Simulation summary

Task: estimate the LDA result for Mg2CdZn3O6 (P3m1) (-1.6% biaxial strain in the (10-10) plane).
Answer: mean atomic volume 9.6 Å³/atom

Q: What does TM give for In2GaAs2Sb (P3m1) (-1.6% uniaxial strain along [0001])?
A: The mean atomic volume is 28.0 Å³/atom.

Q: What does PET-OMat-S (machine-learned potential) give for Gd4P3Sb (Cmmm)?
A: The mean atomic volume is 25.3 Å³/atom.

Q: What does PBEsol give for Y4Pt3Pd (P4/mmm)?
A: The mean atomic volume is 20.6 Å³/atom.

Task: estimate the PBEsol result for dolomite-type SrMgC2O6.
Answer: mean atomic volume 11.4 Å³/atom

Task: estimate the PET-OMat-S (machine-learned potential) result for MgScPt (Cmcm) (-1.5% biaxial strain in the (001) plane).
Answer: mean atomic volume 18.6 Å³/atom

Task: estimate the PBEsol result for ordered K3Au2Br0.5Cl0.5 (I4/mmm).
Answer: mean atomic volume 28.9 Å³/atom

Task: estimate the r²SCAN+D3(BJ)-ATM result for Ti3S3SeTe2 (P31m).
Answer: mean atomic volume 22.7 Å³/atom